We ran PBE on Mo2W2TaC5 [P3m1] (at 6 gigapascals) and found that its volume is 10.5 Å³/atom.
We ran r2SCAN on Zn4MgO5 [R-3m] (-1% biaxial strain parallel to (0001)) and found that its volume is 9.6 Å³/atom.